Computed values

| Crystal | Symmetry | Case | Theory | Remark | Result |
|---|---|---|---|---|---|
| Si | Fd-3m | N replacing Si at a full screw dislocation, Burgers vector 1/2⟨110⟩, line along ⟨110⟩, core structure: glide set, reconstructed with a double period, one defect per 15.4 Å of line | r2SCAN | - | N nearest-neighbour distance at the dislocation core (q = 0) 1.80 Å; Loewdin partial charge of the nitrogen atom at the dislocation core, for overall defect charge 0 -0.88 e; m_Hirshfeld(N) at the dislocation core, q = 0 0.02 Bohr magnetons; distance from the dislocation core center to the most stable site, q = 0 1.1 Å; ΔV/V (Voronoi) of its most favorable site in the clean core (q = 0) 4.5 % |
| H-covered Ge(110) with one adatom bound to each topmost Ge | - | etch step (*Ge)(*GeH)2Ge• + ClF3(g) → (*Ge)(*GeH)2GeF + ClF2(g) (the dangling bond taking F from ClF3), in-plane cell area of 1.36 nm² | HSE06-D3(BJ)//r²SCAN+rVV10 | its k-points omit Γ, so the gap may be too wide | theoretical E_g of the thin slab before reaction, surface states included 1.14 eV; pre-reaction highest occupied energy level of the slab with respect to vacuum -5.04 eV; LUMO level of the slab before the etch step (E_vac = 0) -3.90 eV |
| amorphous mixed oxide of indium, gallium and zinc in the atomic proportions 2:1:3 | - | In atom (bonded to 6 O; 3.20 Å from the defect) at an O vacancy (charge +2; the missing O was bonded to 2 In and 1 Zn; nearest metals Zn at 2.1 Å, In at 2.4 Å, In at 2.8 Å, Zn at 3.1 Å and Zn at 3.1 Å) | LAK on r²SCAN geometries | such values missed their lab check, which had only other elements; a learned potential made the glass; includes a lasting rearrangement of the glass | C_Q(¹¹⁵In) 148 MHz |
| cubic Al3GaP4 | P-43m | Bi substituting for Al, alloy with ordered site occupancies | DD-RSH-CAM | - | ZPL for capture of a valence-band hole (initial charge state 0) 1.44 eV; reorganisation energy λ for hole capture by a centre of charge 0 0.16 eV; mean phonon energy ħω for hole capture at q = 0 41 meV; lower bound on the electron–phonon coupling strength (Huang–Rhys S) for hole capture at defect charge 0 3.9; classical energy barrier for hole capture by multiphonon emission at charge 0 2.52 eV; luminescence band maximum for radiative capture of a hole by the defect with charge 0 1.28 eV |
| anatase TiO2 | I4_1/amd | Zn(Ti) defect, net spin moment: 1 μB for charge +1, 0 μB for charge 0 | HSE06 | the same atoms are lower as another defect | (+/0) level relative to the valence band maximum 0.91 eV; (+/0) level's depth below the conduction band minimum 2.77 eV |
| C on O's site with added H near the interface of amorphous Al2O3 on amorphous InGaZnO4 | - | 1.2 Å into the amorphous InGaZnO4 from interface 1 | HISS | one site in one model; one charge is only metastable; the glass itself may hold the carrier; the passivant doesn't stay bonded at the defect; includes a wider rearrangement of the stack; its depth differs with its charge; the same calculation in HSE06 missed its lab check | thermodynamic transition level ε(+5/+1) relative to the valence band maximum of amorphous InGaZnO4 3.62 eV; thermodynamic transition level ε(+1/0) relative to the valence band maximum of amorphous InGaZnO4 4.42 eV; thermodynamic transition level ε(+1/-1) relative to the valence band maximum of amorphous InGaZnO4 3.93 eV |
| IrSi | Pnma | solute Fe atoms, Δμ_i ≤ 0 and vacancy E_f ≥ 0 as the only bounds on the rich limits, no limits from other compounds | optB86b-vdW on r²SCAN geometries | the same calculation in r2SCAN missed its lab check; this route is in doubt | activation energy for Ir-vacancy-mediated diffusion at equilibrium under Ir-rich conditions, referenced to the most stable site 4.17 eV; activation energy for Ir-vacancy-mediated diffusion at equilibrium under Si-rich conditions, referenced to the most stable site 2.88 eV |
| reaction TaCp(CO)3* → TaCp(CO)2* + CO* on N-terminated ε-TaN(10-11) | - | - | optB88-vdW//rev-vdW-DF2 | this method puts whole depositions too far uphill; a pose with a barely broken bond is lower | reaction energy at infinite separation of the adsorbed species -0.37 eV |